Calculated properties

PBEsol+U gives Sr2ZrTiO6 (space group P4/mmm) (on the lattice of Ca2ZrTiO6) a calculated band gap of 2.27 eV.
DFT-PBEsol gives a nanosheet of HfSTe (in-plane strain: +0.5%, biaxial) a mean distance to the nearest neighbour of 2.642 Å, a height between the outermost atoms of 3.194 Å, a shortest distance from S to its first shell of neighbours of 2.524 Å and a longest distance from S to its first shell of neighbours of 2.524 Å.
SevenNet-0 (machine-learned potential) gives LiAgCuTe2 (space group C2/m) (remark: doubtful: it relaxed to a cell whose proportions differ from the given one's by over 8%) a bulk modulus of 35 GPa.
DFT-PBEsol predicts that a nanosheet of PtSSe has an energy of formation of -0.37 eV/atom.
DFT-PBEsol predicts that Pd2GaSb (space group Pmn21) has an energy of formation of -0.54 eV/atom.
optB88-vdW predicts that hcp Ag (space group P63/mmc) (-1.2% (10-10) biaxial strain) has a lowest optical phonon at the zone centre (negative if imaginary) of 67.52 cm⁻¹.
PBE+D3(BJ) predicts that AuGaSeTe (space group P-6m2) has a density of 7.071 g/cm³, a mean distance to the nearest neighbour of 2.562 Å, a lattice constant a of 4.057 Å, a lattice constant c of 15.59 Å and a mean distance from the Au site to its 4 nearest neighbours of 2.643 Å.
DFT-PBEsol gives PbSiGe2 (space group P3m1) (+0.8% (0001) biaxial strain) a density of states within about 0.4 eV of the Fermi level of 0.171 states/eV per atom, an energy relative to the unstrained cell of 1.158 meV/atom and a mean in-plane stress, positive in tension of 0.870 GPa.
MACE-MPA-0 (machine-learned potential) predicts that RuCo3Ge2Si2 (space group Cm) (remark: without LO-TO splitting) has a top optical phonon of 393 cm-1.
rSCAN predicts that PdTi austenite has a density of states within about 0.2 eV of the Fermi level of 1.416 states/eV per atom and a mean Fermi velocity of 3.826 10⁵ m/s.
SevenNet-0 (machine-learned potential) predicts that Ge3S2Se (space group I4/mmm) (remark: without LO-TO splitting) has a top optical phonon of 154 cm-1.
DFT-PBEsol predicts that ScInAl2Se6 (space group R3) has a lowest optical phonon at the zone centre (negative if imaginary) of 72.46 cm⁻¹, a mean electronic relative permittivity of 10.95 and a long-wavelength refractive index (mean over directions) of 3.309.